DFT results

Trimethoxy(propyl)silane adsorbed on clean (110) surface of tungsten (simulation cell cross-section 1.13 nm²) was studied in r2SCAN+rVV10 (remark: the adsorbed molecule has a nearly broken bond), where its Δμ per cell on adsorption (positive for positive end outward) equals 0.92 e Å, its Φ(with adsorbate) − Φ(without adsorbate) equals -1.48 eV, its ZPE correction to E_ads equals 0.00 eV and its harmonic ΔS of adsorption at 250 °C and 1 bar equals -264 J/(mol K).
Within DFT-r2SCAN, Hf on the Al site in Al7BN8 (space group Cm) (alloy with ordered site occupancy, 4b crystallographic site with 4 adjacent nitrogen atoms, 1.90 Å away on average) is found to have a Bader charge of the Hf atom in charge state +1 of 2.33 e, a Bader charge of the Hf atom in charge state 0 of 2.01 e and a Bader charge of the Hf atom in charge state -1 of 1.46 e.
Within rev-vdW-DF2 with spin-orbit coupling, antiparallel bilayer HfS2 with AbC AcB stacking (sites labeled bottom to top, uppercase for anions, carriers induced equally by top and bottom gates, Fermi-Dirac occupations at 300 K, frozen geometry, potential in the vacuum above minus that below, each extrapolated to midway between the highest and lowest atoms) (remark: the same calculation in r2SCAN+rVV10 missed its lab check) is found to have a potential step at an n-type carrier density of 3×10¹³ cm⁻² of 10.1 mV.
Within DD-PBE0 on HSE06 geometries, interstitial H adjacent to interstitial H in Si2N2O (space group Cmc21) (charge +1, spin 1/2, about C1 symmetry, nucleus: O with 2 Si at 1.62 to 1.63 Å, 2.22 Å from the atom with the most spin) (remark: this charge is never the stable one) is found to have a ¹⁷O isotropic hyperfine coupling constant of -29.0 MHz, a ¹⁷O anisotropic HFCC A_aniso (A∥ = A_iso + 2A_aniso) of -7.18 MHz, an oxygen-17 quadrupole coupling constant (QCC) of -5.33 MHz and a net unpaired spin inside the atomic Voronoi polyhedron of 0.038 electrons.
Ti3SiC2 (space group P63/mmc) was studied in PBEsol + Boltzmann transport (remark: the same calculation in r2SCAN missed its lab check), where its ρa(373 K), phonon-limited equals 19.2 μΩ·cm, its c-axis phonon-limited resistivity at 373 K equals 26.0 μΩ·cm and its orientationally averaged phonon-limited resistivity at 373 K equals 21.0 μΩ·cm.
Within collision theory for hard spheres 5 Å across, the gas-phase reaction of RhCl(PF3) with H2 giving the oxidative-addition product RhH2Cl(PF3) (remark: not checked against measurements; no saddle was found, and the real rate may be far lower; one step's saddle wasn't found in DFT; needs a change of spin, so may be far slower; may be far slower at low pressure) is found to have a log₁₀ k∞ at 100 °C (upper limit, singlet PES, k∞ in cm³ molec⁻¹ s⁻¹) of -8.8, a log₁₀ k∞ at 200 °C (upper limit, singlet PES, k∞ in cm³ molec⁻¹ s⁻¹) of -8.8, a log₁₀ k∞ at 300 °C (upper limit, singlet PES, k∞ in cm³ molec⁻¹ s⁻¹) of -8.7 and a log₁₀ k∞ at 400 °C (upper limit, singlet PES, k∞ in cm³ molec⁻¹ s⁻¹) of -8.7.
AlMe2Cl adsorbed on amorphous HfO2 with 6.7 OH per nm² (coverage 0.84 per nm², intact) was studied in r2SCAN+rVV10 (remark: not checked against measurements; one small patch, and a learned potential made the glass), where its energy of adsorption from one-half of an isolated [(CH3)2AlCl]2 molecule equals -1.47 eV.
Vanadium on the Si site in α-quartz SiO2 (N↑ − N↓ equivalent to 1 μB at q = 0 and 2 μB at q = -1) was studied in DFT-HSE06, where its generalised configuration coordinate offset ΔQ between the 0 and -1 charge states equals 1.98 amu^½ Å and its maximum atomic displacement between charge states 0 and -1 equals 0.14 Å.